clean molybdenum (110) surface, MoO2Cl2 adsorbed on a full inhibitor layer of benzenethiol (bound by PhSH → C6H5* + S* + ½ H2; 2.0 per nm²), less one molecule per cell,, 1.54 nm² cell by r²SCAN+rVV10 → shortest distance from the molecule's O to the surface's Mo 2.06 Å, shortest distance from the molecule's Mo to the surface's Mo 2.53 Å, height of the precursor's Mo above the undisturbed layer's top heavy atom -0.5 Å, net Bader charge of the adsorbed molecule -2.52 e
SiH$_2$I$_2$ adsorbed on Ru(0001) bearing a monolayer H overlayer in fcc hollows, coverage 0.99 per nm², intact by r²SCAN+rVV10 → deformation energy of the surface 0.00 eV, deformation energy of the adsorbate 0.00 eV, interaction energy of the deformed adsorbate and surface -0.52 eV, nonlocal dispersion term of the adsorption energy -0.41 eV, zero-point energy change on adsorption 0.00 eV, highest harmonic wavenumber of the adsorbate 2254 cm-1
adsorbate-free Co(0001), C atom (in CH3S; bonded to 3 H and S) of reacted MeSH (split into CH3S (on Co) and H (on Co)), coverage 1.19 per nm² by PBEsol ΔSCF on r²SCAN+rVV10 geometries (remark: not checked against measurements; other products may be lower) → core-level C 1s binding-energy shift (relative to C bonded to 3 H and S in gaseous MeSH, after adding the adsorbate-free surface's work function) -1.73 eV
β-Si3N4(0001) with 6.0 NH2 and 6.0 NH per nm², surface N atom (bonded to 2 H and Si, and to W of the adsorbate; donating 2 H bonds to N; 0.1 Å below the adsorbate-free surface's top heavy atom) beside intact adsorbed WF6, coverage 0.67 per nm² by HSE06 ΔSCF on r²SCAN+rVV10 geometries (remark: its lab check passed, but had no case like this) → core-level N 1s binding energy (from the vacuum level of the adsorbate-free surface, calibrated to one measured line) 402.96 eV, core-level N 1s binding-energy shift (relative to the substrate's own line) 2.52 eV
wurtzite Al0.67Sc0.33N with P on 4.17% of the anion sites, stress-free, one quasi-random Al32Sc16P2N46 cell, single domain by GGA-PBEsol (remark: not checked against measurements) → piezoelectric constant e33 2.23 C/m², piezoelectric constant e31 -0.65 C/m², piezoelectric constant e15 -0.26 C/m², piezoelectric constant e31,f of a clamped film -1.90 C/m²
formation of CpNiH and Al(CH$_2$CHCH$_2$)(CH$_3$)$_2$ from CpNi(allyl) and AlH(CH$_3$)$_2$ by gas-phase ligand exchange by collision-limit rate theory on CCSD(T)//ωB97X-D3(BJ) (remark: not checked against measurements; no saddle was found, and the real rate may be far lower; a large T1 diagnostic; needs a change of spin, so may be far slower) → log10 of an upper bound on the rate constant in cm³ molecule⁻¹ s⁻¹ (100 °C, triplet path, high-pressure limit) -28.9, log10 of an upper bound on the rate constant in cm³ molecule⁻¹ s⁻¹ (200 °C, triplet path, high-pressure limit) -24.3, log10 of an upper bound on the rate constant in cm³ molecule⁻¹ s⁻¹ (300 °C, triplet path, high-pressure limit) -21.3, log10 of an upper bound on the rate constant in cm³ molecule⁻¹ s⁻¹ (400 °C, triplet path, high-pressure limit) -19.2
aqueous-phase [TiF$_3$(OH)$_2$]−, trigonal bipyramidal, singlet by ωB97M-V/SMD//B3LYP-D4 with no outer waters → intrinsic atomic orbital charge on Ti 1.62 e, mean intrinsic atomic orbital charge per F ligand -0.58 e, mean intrinsic atomic orbital charge per hydroxide ligand -0.44 e, intrinsic atomic orbital charge on the most positive H 0.403 e
hydroxylated wurtzite ZnO(0001), with 5.6 bridging OH per nm², surface O atom (bonded to Zn, and to W of the adsorbate; 0.5 Å above the adsorbate-free surface's top heavy atom) beside the adsorbed product of the step O-H* + WF6 → O-WF5* + HF, coverage 0.92 per nm² by r²SCAN+rVV10 (remark: the slab has an unscreened polarization field; the product may have lower forms) → bond length O-Zn 1.95 Å, bond length O-W (to the adsorbate) 1.77 Å
amorphous InGaZnO_x (In/Ga/Zn molar ratio 2/1/2), In atom (bonded to 5 O; 3.73 Å from the defect) at interstitial H (charge -1; as H on metal; nearest metals Zn at 1.8 Å, In at 1.9 Å, Zn at 2.4 Å, In at 3.3 Å and Zn at 3.4 Å) by r²SCAN (remark: such values missed their lab check, which had only other elements; a learned potential made the glass; usually not the lowest form at this charge) → quadrupole coupling C_Q of ¹¹⁵In 163 MHz, field-gradient asymmetry η 0.83
amorphous In-Ga-Zn oxide (In:Ga:Zn = 1:3:6), Zn atom (bonded to 4 O at 1.91 to 2.04 Å), defect-free, quenched sample 1 by r²SCAN (remark: such values missed their lab check; a learned potential made the glass) → quadrupole coupling C_Q of ⁶⁷Zn 19.3 MHz, field-gradient asymmetry η 0.88
aluminum, substitutional Ta ($\mathrm{Ta_{Al}}$) by RPBE (remark: the same calculation in PBEsol missed its lab check) → isotropic principal value of the elastic dipole (positive if it expands the crystal) 0.0 eV
a regular Si-Si bond with added F near the interface of Si4O5N2 on Si(001), 1.0 Å into the Si from interface 1 by HSE06 (remark: one site in one model; the defect moves or rebonds away from this site; not checked against measurements) → binding energy (positive if bound) relative to a free F atom (charge 0 before and after) 3.86 eV, binding energy (positive if bound) relative to a free F atom (Fermi level at the CBM of Si) 3.93 eV
parallel-oriented MoSe$_2$ bilayer during a lateral shift of its top layer from AbA BcB to AbA CaC stacking, at +4% biaxial strain, sites lettered from the bottom, anions in capitals by r²SCAN+rVV10 (remark: not checked against measurements) → energy of a shear domain wall (Frenkel-Kontorova model) 0.818 eV/nm, energy of a tensile domain wall (Frenkel-Kontorova model) 1.330 eV/nm, width of a tensile domain wall (Frenkel-Kontorova model) 5.61 nm
h-BN-like Al$_{0.75}$Sc$_{0.25}$N with 8.33% La substitution on the cation sublattice, layers constrained to be planar, clamped to the wurtzite phase's (0001) plane at +2% biaxial strain, one quasi-random Al32Sc12La4N48 cell by GGA-PBEsol (remark: not checked against measurements) → energy relative to the wurtzite film 183.1 meV per formula unit
wz-AlN:Be,Sn with 25% Be and 25% Sn as percentages of all cation sites, stress-free, one quasi-random Al24Be12Sn12N48 cell by r²SCAN+rVV10 (remark: not checked against measurements) → lattice constant a 3.144 Å, lattice constant c 5.029 Å
Mg-doped Ir(100) (one substitutional Mg in the topmost layer) by r²SCAN+rVV10 on rescaled rev-vdW-DF2 geometries (remark: the same calculation in rev-vdW-DF2 missed its lab check on pure metals; the real surface reconstructs, unlike this one) → substitution energy (Mg taken from solid Mg, Ir returned to solid Ir) -1.72 eV, segregation energy (from the like site 3.8 Å deep, negative if this site is favored) -1.04 eV
ScRu$_3$C in No. 221, averaged over orientations, single crystal with fully diffuse surfaces by PBEsol + a Boltzmann size-effect model (remark: not checked against measurements; its bulk resistivity comes from a calculation that missed its lab check) → thin-film resistivity at 295 K (5 nm thick) 30.2 μΩ cm, thin-film resistivity at 295 K (10 nm thick) 23.7 μΩ cm, thin-film resistivity at 295 K (20 nm thick) 20.3 μΩ cm, thin-film resistivity at 295 K (50 nm thick) 18.3 μΩ cm
dissociative electron attachment to gas-phase Pt(CO)$_3$ producing Pt(CO)$_2$⁻ and CO by PBE0-D3(BJ)//ωB97X-D3(BJ) (remark: not checked against measurements) → thermochemical threshold energy at 0 K 0.04 eV
dissociative electron attachment to gas-phase (CuBr)2 yielding CuBr⁻ and CuBr by r²SCAN-D4//ωB97X-D3(BJ) (remark: not checked against measurements) → thermochemical threshold energy at 0 K 0.89 eV
W(110) (bare) against a-Si$_3$N$_4$ terminated by NH$_2$ at 4.3 per nm² and NH at 4.3 per nm², initial uptake of tetrakis(dimethylamido)hafnium after the inhibitor acetic acid (100 Pa; a full layer wherever it stays), precursor at 10 Pa by transition-state theory on rev-vdW-DF2//r²SCAN+rVV10 (no better than guessing on published processes) (remark: this method missed its lab check on sticking probabilities; first steps on ideal surfaces, not a film's selectivity; one patch of a glass that a learned potential made; the slab has a lower form; this approach missed its lab check on selectivity; uptake on Si3N4 may be too low; uptake on W(110) is rough) → log10 of the uptake rate on W(110) over that on Si3N4 (150 °C) -18.2, log10 of the uptake rate on W(110) over that on Si3N4 (250 °C) -14.8, log10 of the uptake rate on W(110) over that on Si3N4 (350 °C) -12.5
Hf(OtBu)4 adsorbed on amorphous Al2O3 with 7.2 OH per nm², coverage 0.45 per nm², intact by r²SCAN+rVV10 (remark: partly dissociated, with a bond stretched by over 18%; one small patch, and a learned potential made the glass; the surface is metastable, as it has a lower form; a bond of the surface opens) → net Bader charge on the adsorbate -0.04 e, vacuum level shift on adsorption -0.41 eV
interstitial H in amorphous In-Ga-Zn oxide (In:Ga:Zn = 2:1:3), 162-atom sample no. 1 by DD-PBE0 (remark: a learned potential made the glass; not checked against measurements) → transition level below conduction band (+1/-1, between each charge's most stable site, counting only the hydride at -1) -0.72 eV, transition level below conduction band (+1/-1, between each charge's most stable site) -0.58 eV
cyclo[CCCHCHCHCH]* ⟶ cyclo[CCCCHCHCH]* + H* on Al$_3$Ti(110) with Al termination by harmonic transition-state theory on rev-vdW-DF2 (remark: this method missed its lab check on barriers) → log10 of the forward rate constant in s⁻¹ (200 °C) -2.0, log10 of the forward rate constant in s⁻¹ (300 °C) 0.7, log10 of the forward rate constant in s⁻¹ (400 °C) 2.5, log10 of the backward rate constant in s⁻¹ (300 °C, per site at unit coverages) 4.4
H-terminated Ge(100)-(2×1) (one H per dimer atom), band of the rock of CH3 bonded to N (the highest in wavenumber of 3 such; one mode per cell) at the reacting site after the step Ge-H* + SiMe3(NMe2) → Ge-NMe2* + SiHMe3, 1.3 nm² cell by GGA-PBEsol (remark: not checked against measurements; the product may have lower forms) → infrared intensity (per cell, field normal to the surface) 1.1 km/mol